| Crystal | Case | Method | Mean Fe-C bond length [Å] | Shortest intermolecular N-H contact [Å] | Shortest intermolecular C-H contact [Å] | Shortest intermolecular O-N contact [Å] |
|---|---|---|---|---|---|---|
| solid Fe(C10H16NO)(C5H5) (C10H16NO has SMILES CC([c-]1ccc(CO)c1)N(C)C) | molecular crystal, space group P212121, 4 formula units per primitive cell | rev-vdW-DF2 | 2.035 | 1.84 | 2.60 | 2.83 |